Simulation summary

DFT (r2SCAN) gives O-deficient site (V_O) with added H close to the a-Al2O3/a-In3GaZn2O8 interface (z = 1.3 Å into amorphous Al2O3, with z = 0 at interface 1) (remark: one site in one model; the defect moves or rebonds away from this site; a lower state of another sort isn't counted; a lower structure may be missing; the passivant doesn't stay bonded at the defect; includes a wider rearrangement of the stack; not checked against measurements) a binding energy (positive if bound) relative to interstitial H 5.8 Å into the amorphous Al2O3 (Fermi level at the VBM of amorphous In3GaZn2O8) of 0.70 eV and a binding energy (positive if bound) relative to interstitial H 5.8 Å into the amorphous Al2O3 (Fermi level at the CBM of amorphous In3GaZn2O8) of 0.70 eV.